Simulation summary

Nb2FeB2 (Immm) was studied in DFT-r2SCAN, where its interband imaginary permittivity ε″ at 0.5 eV equals 53, its interband imaginary permittivity ε″ at 0.75 eV equals 43, its interband imaginary permittivity ε″ at 1 eV equals 39, its interband imaginary permittivity ε″ at 1.25 eV equals 33, its interband imaginary permittivity ε″ at 1.5 eV equals 25 and its interband imaginary permittivity ε″ at 2 eV equals 20.
Within DFT-r2SCAN, Ag2Ca4Ge (R-3m) is found to have an E_f of -0.37 eV per atom.
Al2Zn15Mg2 (R-3m) was studied in DFT-r2SCAN, where its plasma frequency equals 5.45 eV, its root-mean-square Fermi velocity equals 8.24 ×10⁵ m/s, its ρ0λ product equals 15.0 ×10⁻¹⁶ Ω m², its lowest Drude plasma frequency equals 5.40 eV, its largest intraband plasma frequency equals 5.47 eV and its best-axis ρλ equals 14.5 ×10⁻¹⁶ Ω m².
ZnRhLa2 (P2/m) was studied in DFT-r2SCAN, where its zinc 3d occupation number per atom equals 9.9 and its DOS-weighted average of E − EF over occupied Zn 3d states equals -7.24 eV.
Within DFT-r2SCAN, Pd5MgTe (P4/mmm) is found to have a shear modulus of 49.6 GPa, an elastic modulus of 133 GPa, a Poisson's ratio σ of 0.34, a ρ of 9.56 g cm⁻³, a bulk modulus of 135 GPa and an elastic anisotropy (universal index) of 0.78.
Na3Li3CrBr8 (C2/m) was studied in DFT-HSE06, where its magnitude of the largest Cr magnetic moment within atomic spheres equals 3.60 Bohr magnetons.
C13H16N4O4S (P-1) was studied in r²SCAN+rVV10, where its dNN(H–O) equals 0.97 Å, its dNN(H–N) equals 1.02 Å, its dNN(C–H) equals 1.08 Å, its dNN(O–N) equals 1.23 Å, its dNN(C–O) equals 1.24 Å and its dNN(C–N) equals 1.33 Å.
Nb2W (Fmmm) was studied in DFT-r2SCAN, where its intensity reflection coefficient at 450 nm equals 57 %, its intensity reflection coefficient at 550 nm equals 57 %, its intensity reflection coefficient at 633 nm equals 59 % and its intensity reflection coefficient at 650 nm equals 59 %.